Task: estimate the B3LYP-D4/C-PCM with 12 explicit outer waters result for [AlF$_{3}$(OH)(H$_{2}$O)]⁻ dissolved in water (TBP geometry, singlet).
Answer: mean bond length from Al to F 1.774 Å, mean bond length from Al to hydroxide 1.790 Å, mean bond length from Al to water 1.936 Å, number of hydrogen bonds donated to the outer waters 2 and number of hydrogen bonds accepted from the outer waters 7